formula; space group; method; calculated band gap [eV]
AlIn2YAs4; I4/mmm; HSE06 hybrid DFT; 0.00